SiHI3 adsorbed on Cu(111) by rev-vdW-DF2 (remark: some starts fell apart, so it may be short-lived) -> nearest surface Cu distance from adsorbate I 2.83 angstrom, longest iodine-silicon bond length in the adsorbate 2.53 angstrom, Si–H bond length in the adsorbate 1.50 angstrom